First-principles data

- α-quartz silica [P3$_2$21, no. 154], Zr$_{\mathrm{Si}}$-O$_{\mathrm{i}}$ associate, charge state 0, C1 symmetry: RPBE at r2SCAN's lattice O-O bond distance at the defect site 1.558 Å
- m-hafnium oxide, Si$_{\mathrm{Hf}}$-O$_{\mathrm{i}}$ associate, defect charge 0, O site with CN = 4, C1 point symmetry: r2SCAN O-O bond distance at the defect site 1.436 Å, mean Si–O distance (defect Si to 2 O neighbours) 1.699 Å, net spin magnetic moment 0 Bohr magnetons